DFT results

At the HSE06+D3(BJ) level, a sheet of GeSnI4 (+1.5% biaxial strain in its plane) shows a computed smallest direct gap of 3.025 eV.
According to DFT-PBEsol, monoclinic Au3Cu5Sn8 in Pm, no. 6 has an energy of formation of -0.13 eV per atom.